First-principles data

1T-hafnium disulfide (#164), substitutional N impurity at the S site (N_S), 1-in-18 doping, with +1.6% equibiaxial strain parallel to (0001) by PET-MAD-S 1.6+D3(BJ) (machine-learned potential) -> substitutional energy 1.4 eV
ordered Mg0.5Zn0.5S0.25Se0.75 (#156), substitutional P impurity at the S site (P_S), substitution level 1/4 by DFT (LDA) (remark: doubtful: it includes the strain energy of another functional's geometry) -> substitutional energy 3.4 eV
half-Heusler TaRuSb, substitutional Mn impurity at the Ru site (Mn_Ru), substitution level 1/8 by TPSS (remark: doubtful: it includes the strain energy of another functional's geometry) -> substitutional energy 1.0 eV
tantalum pentoxide (Ta2O5) (#55), substitutional Nb impurity at the Ta site (Nb_Ta), substitution level 1/8 by DFT-PBEsol (remark: doubtful) -> substitutional energy 0.4 eV
Cu2InScO4 (#10), substitutional Cd impurity at the In site (Cd_In), substitution level 1/4 by DFT-PBE (remark: doubtful: it includes the strain energy of another functional's geometry) -> substitutional energy 1.6 eV
SnPt3S2Se6 (P3m1), Sb substituting for Se (site 6 of 6), 1 in 24 by PBE+D3(BJ) -> substitutional energy 0.2 eV
Nb2MnCoSb2 (#160), substitutional Pt impurity at the Co site (Pt_Co), substitution level 1/4 by DFT (LDA) (remark: doubtful: it includes the strain energy of another functional's geometry) -> substitutional energy 0.4 eV
L12 NbZn3, substitutional Cd impurity at the Zn site (Cd_Zn), substitution level 1/24 by DFT-PBEsol -> substitutional energy 0.7 eV